Calculated properties

Q: What does PBEsol + dilute-defect thermodynamics give for PdAl [P2₁3] (Al-rich by 0.2 at.%) (remark: the same calculation in r2SCAN missed its lab check on diffusion in compounds)?
A: The effective activation energy at 300 °C of diffusion by the Pd interstitial, formation plus migration is 4.98 eV.